1. Bi<sub>2</sub>S<sub>3</sub>, nanosheet, +6% uniaxial strain along a shortest lattice vector, other dimensions held: PBE+D3 electron affinity (EA) 5.7 eV